Calculated properties

Ga3InP2As2 in Pmm2, substitutional lead on the indium site (next to 2 As and 2 P), 1 in 4
functional: WC
remark: doubtful: it includes the strain energy of another functional's geometry
energy of substitution: 1.5 eV